First-principles data

[r²SCAN+D3(BJ)-ATM] C₁₂H₁₆CdN₂Se₈ (space group C2/m, no. 12): directional harmonic mean hole mass ⟨1/mh*⟩⁻¹ = 1.766 m₀
[GLLB-SC] elemental sulfur (S) (space group P3₂21, no. 154): directional harmonic mean hole mass ⟨1/mh*⟩⁻¹ = 1.844 m₀